crystal & space group & functional & DOS within ~0.4 eV of EF [states/eV per atom] \\
\hline
tetragonal NbRu2Ti & P4/mmm, No. 123 & TASK & 1.032 \\